With DFT (PBEsol), we obtain for the (110) face of double perovskite Ba2ZnMoO6 (11.6 Å slab) an electron affinity χ of 3.29 eV. With HSE06@PBE, we obtain for the (010) face of GeSi2N4 [No. 11] (5.9 Å slab) an electron affinity χ of 4.01 eV. Calculations on the (010) surface of GeSi2C2Sn [Cm] (3.4 Å film) with DFT (PBEsol) yield an electron affinity χ of 3.75 eV. With r2SCAN meta-GGA, we obtain for the (10-10) face of Na2ThF6 [No. 189] (5.2 Å slab) an electron affinity χ of 0.96 eV.